SnCs2Br2Cl2I2 (Fmmm) / DFT (r2SCAN) (remark: doubtful) / hole effective mass (harmonic mean over directions) 0.990 m₀
RhInBr6 (C2) / HSE06+D3 (remark: doubtful) / hole effective mass (harmonic mean over directions) 2.109 m₀
TaYN2O (Pmc2_1) / r²SCAN+rVV10 (remark: doubtful) / hole effective mass (harmonic mean over directions) 1.575 m₀
Li2Pb2S3 (C2/m) / DFT (PBEsol) / hole effective mass (harmonic mean over directions) 0.617 m₀ / VRH shear modulus G 18.60 GPa / aggregate Young's modulus Y (VRH) 45.96 GPa / frequency of the highest optical mode at Γ in the computed cell 404.6 cm-1 / polycrystalline Poisson's ratio ν (Hill average) 0.236 / longitudinal wave speed c_L in a polycrystal 3.095 km/s
Mn2PbBr6 (C2/m), ultrathin sheet, 2-layer stack / rVV10 (remark: doubtful) / hole effective mass (harmonic mean over directions) 0.832 m₀
ordered Al0.5Ga0.5Se (Cm) / DFT (LDA) / hole effective mass (harmonic mean over directions) 0.278 m₀ / E_mix (ref. GaSe and AlSe, both R-3m) -14.50 meV/atom
Ba2Sr2Se3Te (I4/mmm) / TASK / hole effective mass (harmonic mean over directions) 0.518 m₀
MnNa2H6 (Fm-3m) / mTASK (remark: doubtful) / hole effective mass (harmonic mean over directions) 1.388 m₀
CsCdBrCl2 (P4/mmm) / DFT (LDA) / hole effective mass (harmonic mean over directions) 0.517 m₀
CdZn2Te3 (Cmc21) / DFT (PBEsol) / hole effective mass (harmonic mean over directions) 0.204 m₀ / VRH shear modulus G 19.70 GPa / aggregate Young's modulus Y (VRH) 51.83 GPa / polycrystalline Poisson's ratio ν (Hill average) 0.316 / longitudinal wave speed c_L in a polycrystal 3.548 km/s
Ba2Sr2Zn3F14 (P3) / DFT (r2SCAN) (remark: doubtful) / hole effective mass (harmonic mean over directions) 8.802 m₀
Th2NAsO (P2/m) / TASK / hole effective mass (harmonic mean over directions) 0.772 m₀
ordered Mg0.2Cd0.8Se (Cm) / DFT (PBEsol) / hole effective mass (harmonic mean over directions) 0.235 m₀
MgSnN2 (I-42d) / DFT (r2SCAN) / hole effective mass (harmonic mean over directions) 0.429 m₀
vanadyl phosphate (P4/nmm), ultrathin sheet, 1L / r²SCAN+D3(BJ) / hole effective mass (harmonic mean over directions) 1.642 m₀
ZnLi2SiS2Te2 (C2) / DFT (PBEsol) / hole effective mass (harmonic mean over directions) 1.125 m₀ / VRH shear modulus G 16.66 GPa / aggregate Young's modulus Y (VRH) 43.84 GPa / frequency of the highest optical mode at Γ in the computed cell 503.3 cm-1 / polycrystalline Poisson's ratio ν (Hill average) 0.316 / longitudinal wave speed c_L in a polycrystal 3.994 km/s